formula & functional & remark & result \\
\hline
FeNi$_3$(111) deposited on AlTaO$_4$(010) & r²SCAN+rVV10 & - & minimum distance across the interface d$_{min}$ 1.99 Å; interface dipole barrier 1.07 eV \\
hexagonal NbN(10$\bar{1}$0) deposited on HfSiS(001) & r²SCAN+rVV10 & - & work of separation (WoS) 0.43 J m⁻²; minimum distance across the interface d$_{min}$ 3.06 Å; V$_{CPD}$ 0.82 eV \\
β-Al0.25Ga1.75O3/β-Al0.75Ga1.25O3 on β-Al0.75Ga1.25O3(−201) & a dielectric-dependent hybrid with spin–orbit coupling & this method failed a lab check: barrier for holes & valence-band offset (β-Al$_{0.25}$Ga$_{1.75}$O$_3$ minus β-Al$_{0.75}$Ga$_{1.25}$O$_3$) 0.117 eV \\
Nb$_5$Se$_4$(110)/SrS(100) stack & r²SCAN+rVV10 with HSE06 band edges & this method failed a lab check: a barrier's change between two metals on one substrate & Schottky barrier height for electrons 1.11 eV; Schottky barrier height for holes 2.31 eV \\
Zn$_2$V$_2$O$_7$(110)/hexagonal BN(0001) interface & r²SCAN+rVV10 with HSE06 band edges & - & valence-band offset (Zn$_2$V$_2$O$_7$ minus BN) -1.98 eV; conduction-band offset (Zn$_2$V$_2$O$_7$ minus BN) -4.04 eV \\
interface between V$_2$C and Ge(001) & r²SCAN with HSE06 band edges & this method failed its lab check & Schottky barrier height for electrons 0.59 eV; Schottky barrier height for holes 0.06 eV \\
NaTaO$_3$(120) (orthorhombic perovskite structure) covered by Os(0001) & r²SCAN+rVV10 with HSE06 band edges & - & Schottky barrier height for electrons 0.81 eV \\
I4/mcm Mo2B(211) on F-43m LiAlSi(110) & r²SCAN+rVV10 & this method failed a lab check: work of separation & work of separation (WoS) 3.04 J m⁻² \\
LaGaO$_3$(120) (orthorhombic perovskite structure) covered by Sb(0001) & r²SCAN+rVV10 & this method failed a lab check: a work of adhesion's change between two substrates & interfacial cleavage energy 0.41 J m⁻²; metal–substrate work of adhesion W$_a$ (not exceeding 2σ_metal) 0.41 J m⁻² \\
YAg(110) deposited on Bi$_2$Sn$_2$O$_7$(110) & r²SCAN+rVV10 & - & minimum distance across the interface d$_{min}$ 2.10 Å; interface dipole barrier -1.06 eV \\
Pm-3m NiAl(110) on Fm-3m Al(110) & r²SCAN+rVV10 & - & work of separation (WoS) 2.90 J m⁻²; minimum distance across the interface d$_{min}$ 2.43 Å; V$_{CPD}$ 0.73 eV \\
Fe$_3$Si(100) deposited on Nb$_2$C(011) & r²SCAN+rVV10 & - & work of separation (WoS) 4.05 J m⁻²; minimum distance across the interface d$_{min}$ 1.94 Å; V$_{CPD}$ 0.29 eV \\
monolayer SnS2 on Ru(10-11) & r²SCAN+rVV10 & the sheet didn't stay whole & unrelaxed work of separation W$_{sep}$ 7.332 J m⁻²; interlayer distance 1.472 Å; contact work function 5.062 eV; shift of the vacuum level caused by the 2D overlayer 0.817 eV \\
TiN(100)/Ba$_4$Sb$_2$O(001) stack & r²SCAN+rVV10 with HSE06 band edges & this method failed a lab check: a barrier's change between two metals on one substrate & Schottky barrier height for electrons -0.16 eV; Schottky barrier height for holes 1.12 eV \\
SiGe with an a-Y$_{0.7}$P$_{0.3}$O$_{1.8}$ overlayer & dielectric-dependent PBE0 & a learned potential made the glass; this method failed its lab check & theoretical insulator band gap 7.058 eV \\
RhGe on c-BN(110) & r2SCAN meta-GGA & - & interface energy 4.13 J m⁻² \\